Calculations on trigonal Ti2CoPd2Si4 (space group No. 164) (+0.8% uniaxial strain parallel to [11-20]) with HISS yield a calculated bandgap of 0.0 eV.
With DFT-r2SCAN, we obtain for rhombohedral HgInN3O6 (space group No. 146) a calculated bandgap of 1.6 eV.